Ag4Cu (space group P4/mmm)
functional: r2SCAN+D3(BJ)
D(E) averaged from about 0.2 eV below to about 0.2 eV above EF: 0.268 states/eV per atom

AuTlS2 (space group P4/mbm)
functional: vdW-DF-cx
remark: doubtful: it includes the strain energy of another functional's geometry
ΔHf: -0.21 eV atom⁻¹

Ga2InAsSb2 (space group P3m1, no. 156)
functional: PBEsol
D(E) averaged from about 0.4 eV below to about 0.4 eV above EF: 0.087 states/eV per atom

CuAu2RhBa8 (space group P2/m, no. 10), neutral Cu self-interstitial (Cu_i), pure-element reservoirs, 24-atom supercell
functional: rMS-RPBEl
remark: doubtful: it includes the strain energy of another functional's geometry
formation enthalpy: 0.66 eV

Ga2Pd8Ge (space group Immm, no. 71)
functional: r2SCAN-L
D(E) averaged from about 0.4 eV below to about 0.4 eV above EF: 0.429 states/eV per atom

IrSn2 (space group Fm-3m), V substituting for Sn, 1 in 16
functional: OFR2
remark: doubtful: it includes the strain energy of another functional's geometry
substitutional energy: -0.10 eV

In6NPSb4 (space group Pmm2, no. 25), neutral vacant In site (VIn) (next to 1 N), 24-atom simulation cell
functional: r2SCAN
D(E) averaged from about 0.4 eV below to about 0.4 eV above EF: 0.355 states/eV per atom

plutonium diantimonide (PuSb2) (space group Cmce, no. 64), (110) surface, d_slab = 4.3 Å
functional: PBEsol
mean nearest-neighbour distance: 2.958 angstrom
film thickness measured between the outermost atomic centers: 2.706 angstrom
closest atom–atom distance: 2.888 angstrom

Nb3Ti4 (space group I4/mmm, no. 139), (110) surface, d_slab = 9.2 Å
functional: r2SCAN+D3(BJ)
D(E) averaged from about 0.2 eV below to about 0.2 eV above EF: 1.457 states/eV per atom

ZrTiGe2O8 (space group P2), neutral Ge vacancy (site 2 of 2), 24-atom cell
functional: r2SCAN
mean radial displacement of the defect's first coordination shell (positive outward): 0.225 angstrom
largest displacement magnitude among host-lattice atoms: 0.599 angstrom

Zr2TiS6 (space group C2/m)
functional: rVV10
volume: 22.0 A^3/atom

Hf2VSe6 (space group P-31m, no. 162)
functional: LDA
total magnetic moment per atom: 0.13 μB/atom

Mo2GeSi3 (space group P4mm, no. 99)
functional: vdW-DF3-opt2
D(E) averaged from about 0.4 eV below to about 0.4 eV above EF: 0.149 states/eV per atom

Ga3NiPt4La2 (space group C222, no. 21), substitutional Pb on the Ga site (PbGa) (5-fold site), 1/9 substitution
functional: r2SCAN
D(E) averaged from about 0.4 eV below to about 0.4 eV above EF: 0.585 states/eV per atom

Ti2VMo5 (space group I4/mmm), Ta substituting for V, 1 in 4
functional: vdW-DF2
D(E) averaged from about 0.4 eV below to about 0.4 eV above EF: 1.016 states/eV per atom

Ni5Ti, (010) slab, approx. thickness 10 Å, Au instead of the outermost Ni
functional: r2SCAN
WF: 5.27 eV

MoSnIn2O8 (space group Cmmm, no. 65), (010) surface, d_slab = 10.4 Å
functional: PBEsol
CBM depth below vacuum: 6.01 eV

Au3V (space group P63/mmc, no. 194), (0001) surface, d_slab = 4.6 Å
functional: PBEsol+SOC
remark: not the ground state; doubtful: it includes the strain energy of another functional's geometry
surface energy γ: 1.28 J/m2

Nb5Ta2, (0001) slab, film thickness ~13 Å, {111}-oriented with respect to the parent cubic axes
functional: PBEsol
WF: 3.94 eV

LiC12 (space group P6/mmm)
functional: PET-OMat-S (machine-learned potential)
remark: doubtful: it includes the strain energy of another functional's geometry
ΔHf: -0.14 eV atom⁻¹

NiFe2Hf3 (space group P4/mmm, no. 123), neutral vacant Ni site (VNi), pure-element reservoirs, 24-atom supercell
functional: r2SCAN-L
remark: doubtful: it includes the strain energy of another functional's geometry
formation enthalpy: 1.43 eV

Cu4Co3 (space group I4mm, no. 107)
functional: PBEsol
total magnetic moment per atom: 0.67 μB/atom

silver thioaluminate (AgAlS2) (space group P3m1, no. 156), substitutional C on the S site (CS) (4-fold site), 1/18 substitution
functional: PBEsol
remark: doubtful: the moment doesn't fit the electron count, so bands are partly filled on this k-mesh
total magnetic moment per cell: 1.704 μ_B
maximum local spin moment: 0.495 μ_B

Au5Cu (space group P4/mmm), (110) surface, 6.1 Å film
functional: PBEsol
surface energy γ: 1.30 J/m2